Simulation summary

monoclinic Ca5MgS6 (space group C2/m) was studied in HSE06, where its volume equals 22.2 Å³/atom.
MgScTaO5 (space group Amm2) was studied in DD-PBE0, where its theoretical max. energy gap near EF equals 6.319 eV and its theoretical occupied-unoccupied gap equals 6.319 eV.
orthorhombic PbSnTeS (space group Pmmm) was studied in AM05 (remark: doubtful: it includes the strain energy of another functional's geometry), where its formation energy equals -0.28 eV/atom.
Within HSE06, Ge at the In position (9-fold site) in orthorhombic La5In3O (space group Fmmm) (sublattice concentration 1/12) is found to have a ΔE_sub of -0.62 eV.
Within PBEsol, V2MnSn5Si (space group C2) is found to have a net spin moment of 0.13 Bohr magnetons per atom.
The (100) facet of orthorhombic Rh3Ga (space group Pmmn) (d_slab = 4.4 Å) was studied in PET-OMat-S (machine-learned potential), where its E_surf equals 1.55 J m⁻².
The (100) facet of tetragonal Ba2O (space group P4/nmm) (d_slab = 7.6 Å) was studied in HSE06 (remark: doubtful: it includes the strain energy of another functional's geometry), where its E_surf equals 0.27 J m⁻².
Within r²SCAN, the (001) facet of orthorhombic BaPtIn2 (space group Cmcm) (d_slab = 12.0 Å) is found to have a vacuum work function of 3.73 eV.
Within PET-OMat-S (machine-learned potential), the neutral Sr vacancy in tetragonal Sr2ZnGa4Al3 (space group P-4m2) (supercell size: 30 atoms, reference: pure elements) is found to have an energy of formation of 2.70 eV.
Within OFR2, monoclinic Sr2Pt2Al3 (space group C2/m) is found to have an average DOS within approximately ±0.2 eV of the Fermi level of 0.410 states/eV per atom.
Within HSE06, neutral antisite Mg on the Sb sublattice (site 3 of 3) in tetragonal MgLa2Ni3Sb4 (space group P-4m2) (supercell size: 30 atoms, reference: pure elements) (remark: doubtful: it includes the strain energy of another functional's geometry) is found to have an energy of formation of 2.34 eV.
Within rVV10, In at the Ti position (3-fold site) in trigonal Ti2Mo2S7Te (space group P3m1) (sublattice concentration 1/8) is found to have an average DOS within approximately ±0.4 eV of the Fermi level of 0.337 states/eV per atom, a degree of spin polarisation around EF of 3.74 %, a total spin moment per cell of 1.262 μB and a largest local magnetic moment (spin contribution) of 0.253 μB.
Within PBEsol, a 2D form of HfZrNbS6 is found to have an average DOS within approximately ±0.4 eV of the Fermi level of 0.397 states/eV per atom.
A (110) slab of MgHfZrAg (thickness ≈ 9 Å, Au substituted for the outermost Ag) was studied in r²SCAN, where its average DOS within approximately ±0.2 eV of the Fermi level equals 0.811 states/eV per atom.
Within SOGGA, rhombohedral GaAl6P6As (space group R3m) is found to have a theoretical max. energy gap near EF of 1.099 eV and a theoretical occupied-unoccupied gap of 1.099 eV.
Ni at the Pd position in tetragonal Ca3PdAg2 (space group P4/mmm) (sublattice concentration 1/4) was studied in PET-OMat-S (machine-learned potential), where its ΔE_sub equals 1.45 eV.
orthorhombic Mg4La2AuAg (space group Amm2) was studied in PBEsol, where its volume equals 24.2 Å³/atom.
The (100) facet of tetragonal ScPt2Zn (space group I-4m2) (d_slab = 3.8 Å) was studied in HSE06, where its vacuum work function equals 3.49 eV.
Hg at the Al position in YAlO3 perovskite (sublattice concentration 1/8) was studied in LDA (remark: doubtful: it includes the strain energy of another functional's geometry), where its ΔE_sub equals 10.65 eV.
tetragonal NaMnBi (space group P4/nmm) was studied in r²SCAN, where its largest local magnetic moment (spin contribution) equals 4.083 μB. Experimentally, NaMnBi (P4/nmm) has an ordered moment of 4.58 μB (PbFCl type, for Mn, extrapolated to 0 K).
Within r²SCAN+D3(BJ), a neutral Mo vacancy (site 4 of 4) in Mo4S7Te (space group P3m1) (36-atom cell) is found to have a theoretical occupied-unoccupied gap of 0.000 eV.
Co6Ni5 (space group P-1) was studied in HSE06, where its net spin moment equals 1.46 Bohr magnetons per atom.
monoclinic Tl2PbHfS4 (space group C2/c) was studied in SCAN0, where its theoretical max. energy gap near EF equals 2.233 eV and its theoretical occupied-unoccupied gap equals 2.233 eV.
A sheet of AgGaP2Se6 (space group P-31c) (1 layer) was studied in PET-OMat-S+D3(BJ) (machine-learned potential), where its cleavage energy equals 0.32 J m⁻².